Q: What does RPBE give for Ga substituting for Si in CePd2Si2 in I4/mmm (under -1.6% of biaxial strain in the (001) plane, 1 in 10) (remark: doubtful)?
A: The net spin magnetic moment per cell is 1.788 Bohr magnetons.

Task: estimate the PBE result for the point defect Bi_Mo (site 4 of 4) in hexagonal WMo7N8 (tungsten molybdenum nitride) in #187 (14.3% Bi doping).
Answer: near-Fermi-level density of states (DOS, window half-width ≈ 0.4 eV) 0.336 states/eV per atom

Q: What does PBE give for Pb substituting for Cu in CuGaTe2 in R-3m (1 in 7)?
A: The substitution energy E_sub is -0.11 eV.

Q: What does rev-vdW-DF2 give for the neutral point defect V_Mo in hexagonal MoSe2Te2W in #187 (-0.75% biaxial strain in the (0001) plane of the ordered structure, 24-atom supercell) (remark: doubtful)?
A: The net spin magnetic moment per cell is 0.124 Bohr magnetons and the largest on-site spin moment is 0.010 Bohr magnetons.